First-principles data

## Ag2ZnGeSe3Te (Amm2)
PBEsol results
formation energy: -0.19 eV/atom

## sodium sulfhydrate (NaHS) (P2<sub>1</sub>/m)
BEEF-vdW results
formation energy: -0.73 eV/atom
expt.: NaHS (R-3m): formation enthalpy = -56.5 kcal/mol, or -0.817 eV/atom (298 K)

## MnPt3Ni4 (P4/mmm), +0.5% biaxial strain in the (001) plane
PBEsol results
remark: not the ground state
energy relative to the unstrained cell: 0.363 meV/atom
mean in-plane stress, positive in tension: 1.003 GPa

## ordered PtCoGe<sub>0.5</sub>Si<sub>1.5</sub> (Pm)
PBEsol results
density of states within about 0.2 eV of the Fermi level: 0.230 states/eV per atom

## Sr<sub>2</sub>SiCN<sub>4</sub> (C2/m), -0.8% biaxial strain parallel to (001)
PBEsol results
remark: without LO-TO splitting
highest zone-center phonon frequency: 2014 cm-1

## Hf<sub>6</sub>Ga<sub>2</sub>C (P4/mmm)
PBEsol results
density of states within about 0.2 eV of the Fermi level: 0.751 states/eV per atom

## NaCaSbCl6 (P312)
HSE06 results
volume: 28.8 Å³/atom

## ordered CdGe<sub>0.5</sub>Si<sub>0.5</sub>As<sub>2</sub> (I-42m)
PBEsol results
volume: 24.5 Å³/atom

## Ta2As2P (Cm)
PBEsol results
density of states within about 0.2 eV of the Fermi level: 0.499 states/eV per atom

## ordered BaMg<sub>2</sub>Zn<sub>0.5</sub>Cd<sub>0.5</sub>Ni (P4mm)
HSEsol results
calculated band gap: 0.00 eV

## SbB<sub>2</sub>N<sub>3</sub> (P6<sub>3</sub>/m)
r2SCAN+rVV10 results
volume: 11.4 Å³/atom

## ordered Sr<sub>0.5</sub>Ca<sub>0.5</sub>As<sub>2</sub> (C2/m)
PBEsol results
volume: 23.8 Å³/atom

## MnW<sub>3</sub>Co<sub>8</sub> (P-4m2)
PBEsol results
formation energy: 0.01 eV/atom

## antimony selenide bromide (SbSeBr) (P6<sub>3</sub>mc), in the SbSeCl lattice
GW (G0W0@PBE) results
calculated smallest direct gap: 1.216 eV

## Sr<sub>2</sub>PI (R-3m)
RS-DDH results
calculated smallest direct gap: 2.894 eV

## TlSe-type In<sub>0.5</sub>Ga<sub>0.5</sub>Se (I4/mcm), +0.8% uniaxial deformation along [110]
HISS results
volume: 26.1 Å³/atom

## TlIrCrO<sub>6</sub> (P312)
SevenNet-0 (machine-learned potential) results
elastic constant C44: 11.32 GPa
Poisson's ratio (Hill average): 0.395
longitudinal speed of sound in a polycrystal: 3.635 km/s
transverse speed of sound in a polycrystal: 1.514 km/s
elastic Debye temperature: 220.1 K

## TiGeSe (P4/nmm)
RPA@r2SCAN results
remark: doubtful: it includes the strain energy of another functional's geometry
formation energy: -0.85 eV/atom

## MgLaCu2Sb2 (P-3m1)
PET-OMat-S (machine-learned potential) results
bulk modulus: 69 GPa

## In4NP2Sb (Pm)
PET-MAD-S 1.6 (machine-learned potential) results
volume: 24.8 Å³/atom

## C<sub>4</sub>H<sub>2</sub>N<sub>4</sub>S<sub>4</sub> (C2/c), at a pressure of 1.5 GPa
rVV10 results
remark: doubtful
hole mass (harmonic mean over directions): 3.473 m_e

## YGeTaO<sub>6</sub> (P4<sub>2</sub>nm)
SevenNet-0 (machine-learned potential) results
shear modulus (Hill average): 79.00 GPa
Young's modulus (Hill average): 206.7 GPa
elastic constant C11: 235.3 GPa
elastic constant C12: 146.5 GPa
elastic constant C13: 121.9 GPa
elastic constant C33: 385.6 GPa

## PdNi6Sn4 (P3m1)
r2SCAN results
formation energy: -0.12 eV/atom

## TiFe<sub>3</sub>Al<sub>2</sub> (P4/mmm), -2.4% biaxial strain parallel to (001)
PBEsol+SOC results
net magnetic moment: 0.21 μB/atom